Calculated properties

| Crystal | Symmetry | Case | Functional | Remark | Result | measured |
|---|---|---|---|---|---|---|
| BaAu2Si | I41/amd | (110) surface, 3.8 Å film | SevenNet-0 (machine-learned potential) | - | surface energy σ 0.58 J m-2 | - |
| monoclinic ordered Si₃.₅Ge₂.₅C | C2 | V(C)×, 56-atom supercell, referenced to the pure elements | vdW-DF2 | doubtful: it includes the strain energy of another functional's geometry | E_f 1.94 eV | - |
| monoclinic GaAgSeS | Pc | - | DFT-PBEsol | - | conduction-band effective mass 0.09 m_0 | - |
| La2Ir5B4 | Fmmm | Ag substituting for Ir (site 2 of 3), 1 in 15 | optB88-vdW | doubtful: it includes the strain energy of another functional's geometry | ΔE_sub 2.62 eV | - |
| hcp gold | - | (112̄0)-oriented surface, film thickness 8.5 Å | DFT-r2SCAN | doubtful | electronic density of states near the Fermi level (within about 0.2 eV) 0.214 states/eV per atom | - |
| monoclinic Ru-Ni-Cu compound Ru₂NiCu | P2/m | V(Cu)×, simulation box of 32 atoms | DFT-HSE06 | - | electronic density of states near the Fermi level (within about 0.4 eV) 0.871 states/eV per atom | - |
| monoclinic NbTlOF₄ | C2 | - | DFT-HSE06 | doubtful | conduction-band effective mass 1.76 m_0 | - |
| BaCaAu2As2 | P-3m1 | (11-20) surface, 11.1 Å film | DFT-r2SCAN | doubtful | work function 3.49 eV | - |
| rhombohedral gallium(III) fluoride | R3̄m | - | GW (G₀W₀@HSE06) | - | calculated bandgap 9.82 eV | GaF3 (rhombohedral, R-3c): band gap 9.6 eV |
| GaAlBN3 | Cc | neutral B-on-Al antisite, 36-atom cell, from the pure elements | DFT-PBEsol | - | E_f 1.38 eV | - |
| WNi2Co | Ama2 | - | DFT-r2SCAN | doubtful: the cells may be in different spin or electronic states, so their differences needn't come from the stated change | electronic density of states near the Fermi level (within about 0.4 eV) 0.772 states/eV per atom | - |
| triclinic tantalum niobium molybdenum arsenide (TaNb₂MoAs₄) | P1 | - | optPBE-vdW | - | electronic density of states near the Fermi level (within about 0.4 eV) 0.415 states/eV per atom; formation energy referenced to the Pc phases of NbMoAs₂ and TaNbAs₂ 1.481 meV atom⁻¹ | - |
| triclinic Pd-Au-In-Sn compound Pd₂Au₄In₅Sn₃ | P1 | - | DFT-r2SCAN | doubtful: it includes the strain energy of another functional's geometry | enthalpy of formation -0.28 eV atom⁻¹ | - |
| monoclinic Au-Ag-Sn compound Au₃Ag₂Sn₂ | C2/m | (110)-oriented surface, film thickness 7.6 Å | DFT-HSE06 | doubtful: it includes the strain energy of another functional's geometry | surface energy σ 0.55 J m-2 | - |
| tetragonal Ba-Ca-Pt compound BaCaPt | P4/nmm | (100)-oriented surface, film thickness 11.8 Å | r²SCAN+rVV10 | - | surface energy σ 0.56 J m-2 | - |
| YMoN3 | P21/m | (110) surface, 11.9 Å film | DFT-r2SCAN | - | surface energy σ 0.96 J m-2 | - |